First-principles data

| Crystal | Space group | Case | Method | Remark | Result |
|---|---|---|---|---|---|
| Zn2HfSnO6 | R3 | B substituting for Zn (site 1 of 2), 1 in 8 | PBE | - | calculated widest gap in the density of states around EF 2.341 eV; calculated E_gap (HOMO-LUMO) 0.000 eV |
| Ge5S7Se3 | P3m1 | Sb atom occupying a Se lattice site (SbSe) (site 2 of 3), 1-in-12 replacement | MACE-MPA-0 (machine-learned potential) | doubtful: it includes the strain energy of another functional's geometry | energy of substitution 0.4 eV |
| Zr2PtNiSn2 | R3m | - | PBE | - | electron effective mass 0.85 m0 |
| CoPt2Ni2 | Imm2 | - | PBEsol | - | volume per atom 12 A^3/atom |